crystal  space group  system  method  result
AgNiF₃  R3̄  -  r2SCAN+U  D_calc 5.52 g/cc; energy above the lowest-energy combination of other phases 32 meV/atom
Cs5Co2F12  Cmmm  -  r2SCAN+U  D_calc 4.45 g/cc; energy above the lowest-energy combination of other phases -1 meV/atom
CsRbCuP  Ama2  -  r2SCAN  D_calc 4.15 g/cc; energy above the lowest-energy combination of other phases 8 meV/atom; cohesive energy per atom 2.56 eV per atom
RbCdInF₆  Ima2  -  r2SCAN  D_calc 3.96 g/cc; cohesive energy per atom 3.80 eV per atom
CoCuAl₂  Fm3̄m  -  r2SCAN  D_calc 6.02 g/cc; energy above the lowest-energy combination of other phases 64 meV/atom; cohesive energy per atom 4.29 eV per atom; density of states at the Fermi level 0.38 per eV per atom
UHf₂B₄  Immm  NM calculation  r2SCAN  D_calc 12.27 g/cc; cohesive energy per atom 6.74 eV per atom; density of states at the Fermi level 0.367 per eV per atom
Na₂CdSe₂  P2₁/m  -  r2SCAN+rVV10  D_calc 4.17 g/cc; energy above the lowest-energy combination of other phases 15 meV/atom; cohesive energy per atom 2.86 eV per atom
AlVO₃  R3c  -  PBE  D_calc 4.40 g/cc; energy above the lowest-energy combination of other phases 95 meV/atom; cohesive energy per atom 6.17 eV per atom; density of states at the Fermi level 0.51 per eV per atom